Re₂IrGaGe₄ (P4̄n2, tetragonal); HSE06; calculated direct band gap 1.18 eV